{"compound": "MgZnO2", "space_group": "#26", "system": "interstitial Al, alloy with an ordered atomic arrangement", "method": "HSE", "remark": "this charge state isn't settled", "distance from the Al atom to its nearest neighbour, O (charge +3) [Å]": 1.76, "distance from the Al atom to its nearest neighbour, O (charge +1) [Å]": 1.82}